MgPd7Te2 [I4/mmm, #139], neutral vacancy on the Te sublattice, supercell size: 30 atoms, reference: pure elements by PET-OMat-S (machine-learned potential) → defect formation energy 2.27 eV
Zr3TaN4 [R-3m, #166], neutral Zr antisite on the Ta site, supercell size: 32 atoms, reference: pure elements by r²SCAN+SOC (remark: doubtful: it includes the strain energy of another functional's geometry) → defect formation energy -1.83 eV